Calculations on SiClI(ads) → SiCl(ads) + I(ads) on Ni-terminated δ-Ni₂Si(100) (axes b < a < c) with harmonic transition-state theory on RPBE//rev-vdW-DF2 (remark: an adsorbate has partly split; the saddle has no imaginary mode on a rigid slab) yield a log10 of the forward rate constant in s⁻¹ (200 °C) of 9.2, a log10 of the forward rate constant in s⁻¹ (300 °C) of 9.8 and a log10 of the forward rate constant in s⁻¹ (400 °C) of 10.2.

Calculations on the reaction CHCOH* → CHCO* + H* on Cu(111) with harmonic transition-state theory on optB88-vdW//rev-vdW-DF2 (remark: the same calculation in rev-vdW-DF2 missed its lab check on barriers; a much lower path may exist) yield a log10 of the forward rate constant in s⁻¹ (200 °C) of 3.0, a log10 of the forward rate constant in s⁻¹ (300 °C) of 5.0, a log10 of the forward rate constant in s⁻¹ (400 °C) of 6.4, a log10 of the backward rate constant in s⁻¹ (300 °C, per site at unit coverages) of 0.7 and a log10 of the reaction probability per collision from the gas (300 °C) of 0.0.

Calculations on c-C5H5(a) + O(a) → c-[CCHCHCHCH](a) + OH(a) on Mo(111) with harmonic transition-state theory on RPBE//rev-vdW-DF2 (remark: the barrier may be far too high, as the path may not begin at the reactant's lowest pose) yield a log10 of the forward rate constant in s⁻¹ (200 °C, per site at unit coverages) of 2.0, a log10 of the forward rate constant in s⁻¹ (300 °C, per site at unit coverages) of 3.9, a log10 of the forward rate constant in s⁻¹ (400 °C, per site at unit coverages) of 5.2 and a log10 of the backward rate constant in s⁻¹ (300 °C, per site at unit coverages) of 7.8.

With harmonic transition-state theory on optB88-vdW//rev-vdW-DF2, we obtain for the reaction ZrI2* + H* → ZrI* + HI* on Si-terminated ZrSi2(021) (axes c < a < b) (remark: the same calculation in rev-vdW-DF2 missed its lab check on barriers; probably too high; only an estimate, as no saddle converged) a log10 of the forward rate constant in s⁻¹ (200 °C, per site at unit coverages) of -10.7, a log10 of the forward rate constant in s⁻¹ (300 °C, per site at unit coverages) of -6.3, a log10 of the forward rate constant in s⁻¹ (400 °C, per site at unit coverages) of -3.2 and a log10 of the backward rate constant in s⁻¹ (300 °C, per site at unit coverages) of 10.5.

Calculations on the reaction Ru(cymene)(chd)* → Ru(cyclo[C(CH(CH3)2)CHCHC(CH2)CHCH])(chd)* + H* on Ru(0001) precovered with 0.6 cymene per nm² (1.59 nm² cell, chd: 1,3-cyclohexadiene, cymene: p-cymene) with harmonic transition-state theory on rev-vdW-DF2 (remark: this method missed its lab check on clean surfaces' barriers; may be too fast, as any rise to the separated fragments isn't counted) yield a log10 of the forward rate constant in s⁻¹ (200 °C) of 9.2, a log10 of the forward rate constant in s⁻¹ (300 °C) of 9.8 and a log10 of the forward rate constant in s⁻¹ (400 °C) of 10.3.

Calculations on bromine loss from adsorbed SiBrCl₃ (SiBrCl₃* → SiCl₃* + Br*) on the Si/Ti-terminated C54-TiSi₂(131) slab with bulk axes a < b < c with harmonic transition-state theory on rev-vdW-DF2 (remark: this method missed its lab check on barriers; no saddle was found on the path) yield a log10 of the forward rate constant in s⁻¹ (200 °C) of 12.8, a log10 of the forward rate constant in s⁻¹ (300 °C) of 12.9, a log10 of the forward rate constant in s⁻¹ (400 °C) of 13.0, a log10 of the backward rate constant in s⁻¹ (300 °C, per site at unit coverages) of -9.2 and a log10 of the reaction probability per collision from the gas (300 °C) of 0.0.

Calculations on the elementary step Si₃H₈* → SiH₃SiH₂SiH₂* + H* at the Ni/Si-terminated (111) surface of NiSi with harmonic transition-state theory on rev-vdW-DF2 (remark: this method missed its lab check on barriers) yield a log10 of the forward rate constant in s⁻¹ (200 °C) of 12.4, a log10 of the forward rate constant in s⁻¹ (300 °C) of 12.3, a log10 of the forward rate constant in s⁻¹ (400 °C) of 12.2, a log10 of the backward rate constant in s⁻¹ (300 °C, per site at unit coverages) of 2.9 and a log10 of the reaction probability per collision from the gas (300 °C) of -0.1.

With harmonic transition-state theory on optB88-vdW//rev-vdW-DF2, we obtain for the reaction C2H5* → CH3* + CH2* on Si-terminated Mo3Si(110) (remark: the same calculation in rev-vdW-DF2 missed its lab check on barriers) a log10 of the forward rate constant in s⁻¹ (200 °C) of -8.1, a log10 of the forward rate constant in s⁻¹ (300 °C) of -4.6, a log10 of the forward rate constant in s⁻¹ (400 °C) of -2.1 and a log10 of the backward rate constant in s⁻¹ (300 °C, per site at unit coverages) of -3.0.

Calculations on the reaction CH* + O* → OH* + C* on Rh(111) with harmonic transition-state theory on optB88-vdW//rev-vdW-DF2 (remark: the same calculation in rev-vdW-DF2 missed its lab check on barriers) yield a log10 of the forward rate constant in s⁻¹ (200 °C, per site at unit coverages) of -5.9, a log10 of the forward rate constant in s⁻¹ (300 °C, per site at unit coverages) of -2.5, a log10 of the forward rate constant in s⁻¹ (400 °C, per site at unit coverages) of -0.1 and a log10 of the backward rate constant in s⁻¹ (300 °C, per site at unit coverages) of 2.4.

Calculations on the elementary step CH₃C(CH₂)N* → CH₃C(CH)N* + H* at the Al/Ni-terminated (110) surface of NiAl with harmonic transition-state theory on RPBE//rev-vdW-DF2 yield a log10 of the forward rate constant in s⁻¹ (200 °C) of 6.3, a log10 of the forward rate constant in s⁻¹ (300 °C) of 7.5, a log10 of the forward rate constant in s⁻¹ (400 °C) of 8.3 and a log10 of the backward rate constant in s⁻¹ (300 °C, per site at unit coverages) of 8.2.

With harmonic transition-state theory on optB88-vdW//rev-vdW-DF2, we obtain for the reaction Ir(CH2CHCH2)3* + O* → Ir(CH2CHCH2)2(CH2CCH2)* + OH* on Ir(211) (remark: the same calculation in rev-vdW-DF2 missed its lab check on barriers; a much lower path may exist) a log10 of the forward rate constant in s⁻¹ (200 °C, per site at unit coverages) of -12.7, a log10 of the forward rate constant in s⁻¹ (300 °C, per site at unit coverages) of -8.2, a log10 of the forward rate constant in s⁻¹ (400 °C, per site at unit coverages) of -5.0 and a log10 of the backward rate constant in s⁻¹ (300 °C, per site at unit coverages) of -13.7.

Calculations on the reaction HCl* → Cl* + H* on Si-terminated CoSi2(111) precovered with 8.1 Cl per nm² (1.12 nm² cell) with harmonic transition-state theory on optB88-vdW//rev-vdW-DF2 (remark: the same calculation in rev-vdW-DF2 missed its lab check on clean surfaces' barriers; the surface itself rearranges; the barrier may be too high, as the path starts above the reactants' lowest state) yield a log10 of the forward rate constant in s⁻¹ (200 °C) of -8.6, a log10 of the forward rate constant in s⁻¹ (300 °C) of -5.3, a log10 of the forward rate constant in s⁻¹ (400 °C) of -2.9 and a log10 of the backward rate constant in s⁻¹ (300 °C, per site at unit coverages) of 2.7.

With harmonic transition-state theory on r2SCAN+rVV10//rev-vdW-DF2, we obtain for the elementary step NH₃(ads) + Br(ads) → NH₂(ads) + HBr(ads) on the Al-terminated (110) surface of Al₃Ta (remark: the same calculation in rev-vdW-DF2 missed its lab check on barriers; a lower minimum lies just before the saddle) a log10 of the forward rate constant in s⁻¹ (200 °C, per site at unit coverages) of -2.7, a log10 of the forward rate constant in s⁻¹ (300 °C, per site at unit coverages) of -0.2 and a log10 of the forward rate constant in s⁻¹ (400 °C, per site at unit coverages) of 1.6.

Calculations on SiHI₂* → SiHI* + I* on Si-terminated TiSi(210) (b < c < a) with harmonic transition-state theory on rev-vdW-DF2 (remark: this method missed its lab check on barriers; a bond is so stretched that an adsorbate may be little more than its pieces; the path may not begin at the reactant's pose) yield a log10 of the forward rate constant in s⁻¹ (200 °C) of 11.5, a log10 of the forward rate constant in s⁻¹ (300 °C) of 11.7 and a log10 of the forward rate constant in s⁻¹ (400 °C) of 11.8.

Calculations on the reaction Mo(NH2)F* → MoF* + NH2* on Mo/N-terminated β-Mo2N(001) with harmonic transition-state theory on RPBE//rev-vdW-DF2 yield a log10 of the forward rate constant in s⁻¹ (200 °C) of 4.9, a log10 of the forward rate constant in s⁻¹ (300 °C) of 6.5, a log10 of the forward rate constant in s⁻¹ (400 °C) of 7.6 and a log10 of the backward rate constant in s⁻¹ (300 °C, per site at unit coverages) of 9.2.

Calculations on the elementary step CH₂C(O)CHC(CH₂)O* + * → CH₂C(O)CHC(CH)O* + H* on Pt(111) with harmonic transition-state theory on rev-vdW-DF2 (remark: this method missed its lab check on barriers) yield a log10 of the forward rate constant in s⁻¹ (200 °C) of 5.7, a log10 of the forward rate constant in s⁻¹ (300 °C) of 7.1, a log10 of the forward rate constant in s⁻¹ (400 °C) of 8.0 and a log10 of the backward rate constant in s⁻¹ (300 °C, per site at unit coverages) of 6.5.

Calculations on the reaction C5H6* → C5H5* + H* on the Ni(111) surface with harmonic transition-state theory on optB88-vdW//rev-vdW-DF2 (remark: the same calculation in rev-vdW-DF2 missed its lab check on barriers) yield a log10 of the forward rate constant in s⁻¹ (200 °C) of 10.3, a log10 of the forward rate constant in s⁻¹ (300 °C) of 10.8, a log10 of the forward rate constant in s⁻¹ (400 °C) of 11.2, a log10 of the backward rate constant in s⁻¹ (300 °C, per site at unit coverages) of 4.7 and a log10 of the reaction probability per collision from the gas (300 °C) of 0.0.

With harmonic transition-state theory on RPBE//rev-vdW-DF2, we obtain for the reaction SiOC(CH3)(CHC(CH3)(O))* → acac* + Si* on Si-terminated PtSi(011) (axes b < a < c) (acac: acetylacetonate) (remark: the barrier may be too low, as DFT didn't follow the whole path; a much lower path may exist) a log10 of the forward rate constant in s⁻¹ (200 °C) of -0.4, a log10 of the forward rate constant in s⁻¹ (300 °C) of 2.1, a log10 of the forward rate constant in s⁻¹ (400 °C) of 3.9 and a log10 of the backward rate constant in s⁻¹ (300 °C, per site at unit coverages) of 1.6.

Calculations on the decomposition of adsorbed Al(Me-amd)Cl to adsorbed AlCl and adsorbed Me-amd on IrAl(110) terminated by both Al and Ir (Me-amd: N,N'-dimethylacetamidinate) with harmonic transition-state theory on rev-vdW-DF2 (remark: this method missed its lab check on barriers) yield a log10 of the forward rate constant in s⁻¹ (200 °C) of 9.7, a log10 of the forward rate constant in s⁻¹ (300 °C) of 10.2, a log10 of the forward rate constant in s⁻¹ (400 °C) of 10.6 and a log10 of the backward rate constant in s⁻¹ (300 °C, per site at unit coverages) of 10.8.

With harmonic transition-state theory on rev-vdW-DF2, we obtain for *SiCl₂N(CH₃)₂ → *N(CH₃)₂ + *SiCl₂ on the Si-terminated (112) facet of tetragonal-phase MoSi₂ (remark: this method missed its lab check on barriers) a log10 of the forward rate constant in s⁻¹ (200 °C) of 9.2, a log10 of the forward rate constant in s⁻¹ (300 °C) of 9.9, a log10 of the forward rate constant in s⁻¹ (400 °C) of 10.4 and a log10 of the backward rate constant in s⁻¹ (300 °C, per site at unit coverages) of 9.9.

Calculations on the elementary step SiHCl₃* + * → SiCl₃* + H* on W(110) with harmonic transition-state theory on r2SCAN+rVV10//rev-vdW-DF2 (remark: the same calculation in rev-vdW-DF2 missed its lab check on barriers; it probably has a faster way to split; the saddle is mainly another motion than the bond's breaking) yield a log10 of the forward rate constant in s⁻¹ (200 °C) of 10.2, a log10 of the forward rate constant in s⁻¹ (300 °C) of 10.6, a log10 of the forward rate constant in s⁻¹ (400 °C) of 10.8, a log10 of the backward rate constant in s⁻¹ (300 °C, per site at unit coverages) of -9.8 and a log10 of the reaction probability per collision from the gas (300 °C) of -0.1.

Calculations on the elementary step AlClI₃* → AlClI₂* + I* at the Al/Sc-terminated (111) surface of Al₃Sc with harmonic transition-state theory on optB88-vdW//rev-vdW-DF2 (remark: the same calculation in rev-vdW-DF2 missed its lab check on barriers; further bonds break past the saddle) yield a log10 of the forward rate constant in s⁻¹ (200 °C) of 9.8, a log10 of the forward rate constant in s⁻¹ (300 °C) of 10.2, a log10 of the forward rate constant in s⁻¹ (400 °C) of 10.5 and a log10 of the backward rate constant in s⁻¹ (300 °C, per site at unit coverages) of 3.2.

Calculations on the decomposition HCHO* → CH₂* + O* over MnP-structured RhSi (011), Si termination, axes b < a < c with harmonic transition-state theory on optB88-vdW//rev-vdW-DF2 (remark: the same calculation in rev-vdW-DF2 missed its lab check on barriers) yield a log10 of the forward rate constant in s⁻¹ (200 °C) of 1.6, a log10 of the forward rate constant in s⁻¹ (300 °C) of 3.7, a log10 of the forward rate constant in s⁻¹ (400 °C) of 5.1, a log10 of the backward rate constant in s⁻¹ (300 °C, per site at unit coverages) of 5.4 and a log10 of the reaction probability per collision from the gas (300 °C) of -0.4.

With harmonic transition-state theory on optB88-vdW//rev-vdW-DF2, we obtain for CHCHCHCCH(ads) → CHCHCH(ads) + CHC(ads) on TaSi₂(10-12) with Si termination (remark: the same calculation in rev-vdW-DF2 missed its lab check on barriers) a log10 of the forward rate constant in s⁻¹ (200 °C) of -0.3, a log10 of the forward rate constant in s⁻¹ (300 °C) of 2.1, a log10 of the forward rate constant in s⁻¹ (400 °C) of 3.8 and a log10 of the backward rate constant in s⁻¹ (300 °C, per site at unit coverages) of -4.2.